Computed values

According to r2SCAN, KCuF4 (space group P2_1/m) has a formation energy of -2.17 eV per atom.

At the r2SCAN level, Gd2MgAl2 (space group P4/mbm) shows a volume of 25.1 Å³ per atom.

According to r2SCAN, TiCo2Al5 (space group I4/mmm) has a formation energy of -0.47 eV per atom.

In the lab, KAuO2 (Pmmm) shows a density of 7.06 g/cm³ (X-ray powder diffraction). According to PBE, KAuO2 (space group Cmcm) has a density of 5.40 g/cm³ and a cohesive energy of 3.37 eV/atom.

According to r2SCAN, Mg6RhO8 (space group Fm-3m) has a formation energy of -2.54 eV per atom.

According to r²SCAN+U, TaVO4 (space group I4_1md) has a calculated least direct gap of 1.36 eV.

According to r²SCAN+U, Lu2CoGaO6 (space group P31m) (remark: the magnetic order is undecided) has a magnetic moment of 0.20 μB per atom.

At the r2SCAN level, Li3Mn2Fe3O8 (space group Pc) shows a calculated least direct gap of 1.47 eV.

At the r²SCAN+U level, LiMn3O4 (space group C2/m) shows a formation energy of -2.04 eV per atom.

At the r²SCAN+D4 level, NbSiS2Br6 (space group P-1) shows a density of 3.55 g/cm³ and an energy above competing phases of 7 meV/atom.

At the r2SCAN level, La2Y3Pt2In4 (space group Pbam) shows a density of 8.11 g/cm³, an energy above competing phases of 8 meV/atom, a cohesive energy of 4.67 eV/atom and a states at Fermi level of 0.51 per eV per atom.

According to r2SCAN, SrCuCrS3 (space group Cmcm) has a density of 4.44 g/cm³, an energy above competing phases of 48 meV/atom and a cohesive energy of 4.30 eV/atom.